Computed values

formula & case & functional & shortest La–OH bond length [Å] & longest La–OH bond length [Å] & shortest lanthanum–water bond length [Å] & maximum La–O(water) bond length [Å] \\
\hline
aqueous-phase [La(OH)₃(H₂O)₄] & roughly pentagonal bipyramidal, singlet & B3LYP-D4/C-PCM with no outer waters & 2.339 & 2.584 & 2.692 & 2.908 \\